HSE gives ordered LiCl0.5Br0.5 (space group P-4m2) (external pressure of 1 GPa) a calculated bandgap energy of 6.42 eV. GW (G0W0@r2SCAN) gives ordered PbS0.5Te0.5 (space group R-3m) a calculated bandgap energy of 0.99 eV. DD-RSH-CAM gives ordered ZnSn0.5Si0.5N2 (space group I-4) (biaxially strained by +2% in the (001) plane, cell otherwise fixed) a calculated bandgap energy of 2.97 eV. DD-PBE0 predicts that Cs2Mg2S4Sr (space group C2/m) (-1.6% biaxial strain parallel to (001)) has a calculated bandgap energy of 4.65 eV. r2SCAN-L gives MnRu2Ti (space group P4/mmm) a calculated bandgap energy of 0.00 eV. optB88-vdW predicts that NbRuSi (space group I4mm) has a calculated bandgap energy of 0.00 eV. As measured, NbRuSi (TiFeSi type, oI36, Ima2) has a band gap of 0 eV (a metal, no gap). PBE0 gives Cs2Pb2STe2 (space group C2/m) a calculated bandgap energy of 1.94 eV. HSE12 gives TiIrRhIn (space group I-4m2) a calculated bandgap energy of 0.00 eV.